DFT results

hexagonal titanium (Ti) in P6/mmm, (11-20) face, 9.0 Å thick / DFT (PBE) (remark: doubtful: it includes the strain energy of another functional's geometry) / surface energy 2.21 J m-2; vs measured: Ti (phase not stated): mean surface energy 1.7 J/m² (high temperature, printed temperature unit doubtful)
cubic cadmium sulphide in F-43m, (110) face, 12.4 Å thick / DFT (PBE) / surface energy 0.35 J m-2
hexagonal ScTlS2 in P63/mmc, (11-20) face, 7.6 Å thick / r2SCAN meta-GGA (remark: doubtful: it includes the strain energy of another functional's geometry) / surface energy 0.59 J m-2
ilmenite-type zinc metatitanate, (0001) face, 4.6 Å thick / PET-OMat-S (machine-learned potential) / surface energy 0.55 J m-2
orthorhombic TiTaGe2 in Amm2, (010) face, 7.5 Å thick / PET-OMat-S (machine-learned potential) (remark: doubtful) / surface energy 1.41 J m-2
orthorhombic lanthanum orthoantimonate (LaSbO4) in Pbcn, (010) face, 19.4 Å thick / MACE-MPA-0+D3(BJ) (machine-learned potential) / surface energy 1.33 J m-2
alpha-tungsten, (110) face, 6.7 Å thick / WC (remark: doubtful: it includes the strain energy of another functional's geometry) / surface energy 3.61 J m-2; vs measured: W (bcc, Im-3m): mean surface energy 2.8 J/m²
tetragonal tantalum disilicide (TaSi2) in I4/mmm, (101) face, 9.1 Å thick / DFT-LDA (remark: doubtful: it includes the strain energy of another functional's geometry) / surface energy 2.39 J m-2